Computed values

r2SCAN+rVV10 run on α-PdCl2(110) slab, reaction Pd(THF)2* + 2 Cl* → Pd vacancy + PdCl2(THF)2(g) at a top Pd atom (originally bonded to 4 Cl), cell area 1.55 nm² (remark: not checked against measurements; a state may be metastable) finished: desorption energy of the etch product = 3.43 eV
rev-vdW-DF2//r2SCAN+rVV10 run on amorphous ZrF4, reaction ZrI2* + 2 F* → Zr vacancy + ZrF2I2(g) at a top Zr atom (originally bonded to 6 F), 1.39 nm² cell (remark: not checked against measurements; one site of one small amorphous model) finished: desorption energy of the etch product = 1.91 eV
r2SCAN+rVV10 run on LaCl3(10-10), reaction La(C2H5)* + 2 Cl* → La vacancy + LaCl2(C2H5)(g) at a top La atom (originally bonded to 8 Cl), 1.96 nm² cell (remark: not checked against measurements) finished: desorption energy of the etch product = 4.69 eV
rev-vdW-DF2//r2SCAN+rVV10 run on fluorinated (111) surface of cubic bixbyite In2O3, 3.4 F atoms/nm², reaction In(dmae)2* + F* → In vacancy + InF(dmae)2(g) (dmae = 2-dimethylaminoethoxide) at a top In atom (originally bonded to 3 O and 3 F), cell area 1.78 nm² (remark: not checked against measurements; a state may be metastable; crowded by its periodic images) finished: desorption energy of the etch product = 5.02 eV
rev-vdW-DF2//r2SCAN+rVV10 run on HfOF2 in amorphous form, reaction HfI* + 3 F* → Hf vacancy + HfF3I(g) at a top Hf atom (originally bonded to 6 F), cell area 1.39 nm² (remark: not checked against measurements; one site of one small amorphous model) finished: desorption energy of the etch product = 2.17 eV
RPBE//r2SCAN+rVV10 run on β-ZrF4(100) slab, reaction Zr(CH3CN)2* + 4 F* → Zr vacancy + ZrF4(CH3CN)2(g) at a top Zr atom (originally bonded to 6 F), cell area 1.54 nm² (remark: not checked against measurements) finished: desorption energy of the etch product = 0.57 eV
r2SCAN+rVV10 run on α-AlF3(01-12), six-coordinated site, reaction Al(acnac)* + 2 F* → Al vacancy + AlF2(acnac)(g) (acnac = 4-iminopent-2-en-2-olate) at a top Al atom (originally bonded to 6 F), cell area 1.92 nm² (remark: not checked against measurements) finished: desorption energy of the etch product = 5.71 eV
rev-vdW-DF2//r2SCAN+rVV10 run on GaF3(01-12) surface at its five-coordinated site, reaction Ga(CH3CN)* + 3 F* → Ga vacancy + GaF3(CH3CN)(g) at a top Ga atom (originally bonded to 5 F), cell area 2.01 nm² (remark: not checked against measurements) finished: desorption energy of the etch product = 4.29 eV
ωB97M-V//r2SCAN+rVV10 run on MgCl2(10-14), reaction Mg(dmae)2* → Mg vacancy + Mg(dmae)2(g) (dmae = 2-dimethylaminoethoxide) at a top Mg atom (originally bonded to 5 Cl), 1.56 nm² cell (remark: not checked against measurements) finished: desorption energy of the etch product = 4.94 eV
HSE06-D3(BJ)//r2SCAN+rVV10 run on (100) surface of LiF, reaction Li(dmae)* → Li vacancy + Li(dmae)(g) (dmae = 2-dimethylaminoethoxide) at a top Li atom (originally bonded to 5 F), cell area 1.18 nm² (remark: not checked against measurements) finished: desorption energy of the etch product = 4.10 eV
ωB97M-V//r2SCAN+rVV10 run on fluorinated α-Al2O3(0001) with 10.2 F/nm², reaction Al(N2H4)2* + 3 F* → Al vacancy + AlF3(N2H4)2(g) at a top Al atom (originally bonded to 3 F and 3 O), reconstructed surface, 1.37 nm² cell (remark: not checked against measurements; a state may be metastable; the surface has many rebuilt forms, and lower ones may exist) finished: desorption energy of the etch product = 6.00 eV
rev-vdW-DF2//r2SCAN+rVV10 run on F-terminated m-HfO2(-111) (18.3 F nm⁻²), reaction Hf(C2H5)2* + 2 F* → Hf vacancy + HfF2(C2H5)2(g) at a top Hf atom (originally bonded to 6 F; already out on the surface, 6.3 Å from its lattice site), reconstructed surface, 1.31 nm² cell (remark: not checked against measurements; the surface has many rebuilt forms, and lower ones may exist; the surface is metastable, as it has a lower form) finished: desorption energy of the etch product = 1.95 eV
rev-vdW-DF2//r2SCAN+rVV10 run on (111) surface of BaF2, reaction BaI2* → Ba vacancy + BaI2(g) at a top Ba atom (originally bonded to 7 F), cell area 1.48 nm² (remark: not checked against measurements; a state may be metastable) finished: desorption energy of the etch product = 5.38 eV
RPBE//r2SCAN+rVV10 run on fluorinated (110)-oriented rutile SnO2 with a surface fluorine concentration of 9.3 atoms nm⁻², reaction Sn(NH2)2* + 2 F* → Sn vacancy + SnF2(NH2)2(g) at a top Sn atom (originally bonded to 5 O and 1 F), cell area 1.29 nm² (remark: not checked against measurements; a state may be metastable; sensitive to the slab's thickness) finished: desorption energy of the etch product = 0.49 eV
RPBE//r2SCAN+rVV10 run on fluorinated MgO(111), with 13.1 F per nm², reaction Mg(CH3)2* → Mg vacancy + Mg(CH3)2(g) at a top Mg atom (originally bonded to 3 O and 3 F), cell area 1.22 nm² (remark: not checked against measurements) finished: desorption energy of the etch product = 2.58 eV
r2SCAN+rVV10 run on (110) surface of iron with one adatom, reaction Fe(CH3COO)2* → Fe(CH3COO)2(g) at the added Fe atom (originally bonded to 4 Fe), cell area 1.44 nm² (remark: not checked against measurements; a state may be metastable; its electronic state is in doubt) finished: desorption energy of the etch product = 4.56 eV
ωB97M-V//r2SCAN+rVV10 run on (110) surface of MgF2, reaction Mg(N2H4)* + 2 F* → Mg vacancy + MgF2(N2H4)(g) at a top Mg atom (originally bonded to 5 F), cell area 1.58 nm² (remark: not checked against measurements) finished: desorption energy of the etch product = 6.71 eV
r2SCAN+rVV10 run on (10-14) surface of FeCl2, reaction Fe(CH3)* + Cl* → Fe vacancy + FeCl(CH3)(g) at a top Fe atom (originally bonded to 5 Cl), cell area 1.50 nm² (remark: not checked against measurements; includes a rearrangement of the surface; the vacancy's form may be peculiar to r2SCAN+rVV10) finished: desorption energy of the etch product = 1.97 eV
r2SCAN+rVV10 run on (101) surface of ZnF2, reaction ZnCl* + F* → Zn vacancy + ZnFCl(g) at a top Zn atom (originally bonded to 5 F), cell area 1.32 nm² (remark: not checked against measurements) finished: desorption energy of the etch product = 3.46 eV
r2SCAN+rVV10 run on (010) surface of YF3, reaction Y(HCOO)2* + F* → Y vacancy + YF(HCOO)2(g) at a top Y atom (originally bonded to 8 F), cell area 1.66 nm² (remark: not checked against measurements) finished: desorption energy of the etch product = 6.31 eV
HSE06-D3(BJ)//r2SCAN+rVV10 run on CoCl2(10-14) with one added CoCl2 unit, reaction Co(CH3CN)* + 2 Cl* → CoCl2(CH3CN)(g) at the added Co atom (originally bonded to 4 Cl), 1.49 nm² cell (remark: not checked against measurements) finished: desorption energy of the etch product = 2.03 eV
rev-vdW-DF2//r2SCAN+rVV10 run on adsorbate-free CoO(100), reaction Co(CH3COO)2* + 2 H* (on O) → Co vacancy holding 2 H + Co(CH3COO)2(g) at a top Co atom (originally bonded to 5 O), cell area 1.42 nm² (remark: not checked against measurements; a structure isn't fully relaxed; another spin state is close in energy; its electronic state is in doubt) finished: desorption energy of the etch product = 3.01 eV
HSE06-D3(BJ)//r2SCAN+rVV10 run on β-PbF2(111) slab, reaction Pb(HCOO)* + F* → Pb vacancy + PbF(HCOO)(g) at a top Pb atom (originally bonded to 7 F), cell area 1.35 nm² (remark: not checked against measurements; may include a rearrangement of the surface; the vacancy's form may be peculiar to r2SCAN+rVV10) finished: desorption energy of the etch product = 2.72 eV
HSE06-D3(BJ)//r2SCAN+rVV10 run on adsorbate-free CuO(111), reaction Cu(Me2amd)2* + 2 H* (on O) → Cu vacancy holding 2 H + Cu(Me2amd)2(g) (Me2amd = N,N'-dimethylacetamidinate) at a top Cu atom (originally bonded to 3 O), cell area 1.39 nm² (remark: not checked against measurements; a state may be metastable; another spin state is close in energy; crowded by its periodic images; r2SCAN+rVV10 distorts this crystal's cell) finished: desorption energy of the etch product = 3.25 eV